Computed values

According to r2SCAN+rVV10, a surface Ru atom (bonded to O and 9 Ru, and to 2 C of the adsorbate; 0.9 Å below the adsorbate-free surface's top heavy atom) beside reacted RuCpEt(CO)2 (split into C7H5O2Ru (on Ru) and C2H5 (on Ru)) on Ru(0001) with one hcp-bound O atom per four top-layer Ru atoms (2×2 periodicity) (at a coverage of 0.99/nm²) (remark: other products may be lower) has a Ru–O bond length of 2.06 Å, a smallest bonded Ru–Ru distance of 2.65 Å, a longest Ru–Ru bond length of 2.82 Å, a minimum Ru–C bond distance to the adsorbed species of 2.16 Å and a longest surface–adsorbate Ru–C bond of 2.17 Å.